Within r²SCAN, ruthenium substituting for copper at the coincidence interface between Al-terminated θ-CuAl2(001) and O-terminated α-quartz SiO2(0001) (most stable site, solute coverage 1 atom per 1.08 nm², 3:5 coincidence cell, 15° rotation, SiO2 strained 3.5% and -0.4%) (remark: an idealized interface, with no sites tried inside the SiO2; the partner has distorted) is found to have a d_min(Ru-Al) at the Ru solute of 2.44 angstrom, a d_min(Ru-Cu) at the Ru solute of 2.70 angstrom, a net atomic charge of the Ru solute (Bader) of -3.91 e and a V_Vor(Ru solute) of 14.4 Å3.